DFT results

r²SCAN run on CdSrRb2Sb2 in P-4m2 finished: conduction-band effective mass = 0.13 m_0